First-principles data

Formula & Symmetry & Method & Highest principal refractive index n$_{max}$ (633 nm) \\
\hline
defect chalcopyrite zinc aluminum telluride & - & r2SCAN with the gap of HSE06, with independent particles & 2.91 \\
LaNb$_7$O$_{19}$ & P321, trigonal & r2SCAN with the gap of HSE06, with independent particles & 2.41 \\
TiGeO3 & R-3 & r2SCAN with the gap of HSE06, with independent particles & 2.45 \\
bismuth titanate & Aea2, orthorhombic & r2SCAN with the gap of HSE06, with independent particles & 2.50 \\
ilmenite-type TiSnO3 & R-3 & r2SCAN with the gap of HSE06, with independent particles & 2.39 \\
MgZn$_4$Be$_3$Te$_8$ & P$\bar{4}$, tetragonal & r2SCAN with the gap of HSE06, with independent particles & 2.79 \\
MgZnAl$_2$Sb$_2$Te$_2$ & P2$_1$, monoclinic & r2SCAN with the gap of HSE06, with independent particles & 3.14 \\